Relaxed structures from a DFT study of a free-standing (001) film of 7 cation layers cut from polar orthorhombic (Pca21) ZrO2; polar axis c, bare, faces named by its polarization as cut

They can include metastable forms, forms that only their symmetry keeps from distorting, and reference structures, such as a clean host or a free molecule. Many lattices were held, and may come from another functional. Learned potentials proposed many of the starting structures, and made any amorphous part.

A film (28 O and 14 Zr atoms), relaxed in r2SCAN+rVV10:
42
Lattice="5.0622 0 0 0 5.2732 0 0 0 31.7" pbc="T T F"
O 2.226 0.849 7.002
O 4.757 3.485 7.002
Zr 3.435 2.136 7.886
Zr 0.903 4.772 7.886
O 4.876 0.997 8.753
O 2.345 3.633 8.752
O 2.541 1.27 9.708
O 0.01 3.906 9.708
Zr 4.021 0.153 10.624
Zr 1.49 2.789 10.624
O 0.165 1.491 11.565
O 2.697 4.127 11.565
O 2.674 1.553 12.267
O 0.143 4.19 12.267
Zr 1.377 0.303 13.23
Zr 3.908 2.939 13.229
O 0.034 1.521 14.206
O 2.566 4.158 14.205
O 2.504 1.427 14.882
O 5.035 4.064 14.882
Zr 3.691 0.01 15.862
Zr 1.16 2.646 15.862
O 4.942 1.38 16.839
O 2.411 4.016 16.839
O 2.382 1.429 17.492
O 4.913 4.065 17.492
Zr 1.056 0.159 18.472
Zr 3.587 2.796 18.472
O 4.919 1.524 19.439
O 2.388 4.16 19.439
O 2.414 1.537 20.132
O 4.945 4.174 20.132
Zr 3.65 0.229 21.074
Zr 1.119 2.865 21.074
O 0.061 1.336 21.993
O 2.592 3.973 21.993
O 2.791 1.063 22.947
O 0.26 3.699 22.947
Zr 4.235 2.2 23.816
Zr 1.704 4.836 23.816
O 0.382 0.915 24.698
O 2.913 3.551 24.698

A film (28 O and 14 Zr atoms), relaxed in r2SCAN+rVV10:
42
Lattice="5.0622 0 0 0 5.2732 0 0 0 32" pbc="T T F"
O 1.309 1.099 7.018
O 4.097 3.665 7.377
Zr 2.518 2.393 7.938
Zr 0.182 5.099 8.174
O 3.743 1.067 8.688
O 1.747 3.971 9.092
O 1.373 1.419 9.605
O 4.505 4.364 10.15
Zr 2.831 0.241 10.536
Zr 0.601 2.88 10.897
O 4.016 1.716 11.283
O 2.164 3.985 11.86
O 1.695 1.268 12.195
O 4.924 3.541 12.841
Zr 3.223 2.408 13.167
Zr 1.022 5.055 13.561
O 4.388 0.897 13.886
O 2.572 3.926 14.539
O 2.082 1.372 14.818
O 0.273 4.402 15.495
Zr 3.626 0.237 15.804
Zr 1.43 2.874 16.197
O 4.783 1.766 16.506
O 2.975 4.007 17.184
O 2.484 1.288 17.461
O 0.669 3.531 18.115
Zr 4.035 2.416 18.44
Zr 1.834 5.044 18.833
O 0.131 0.901 19.159
O 3.361 3.902 19.805
O 2.892 1.345 20.141
O 1.041 4.351 20.718
Zr 4.455 0.24 21.103
Zr 2.225 2.874 21.464
O 0.549 1.726 21.848
O 3.684 4.051 22.396
O 3.309 1.329 22.906
O 1.315 3.697 23.314
Zr 4.875 2.457 23.825
Zr 2.541 5.023 24.063
O 0.96 1.022 24.619
O 3.749 3.73 24.982
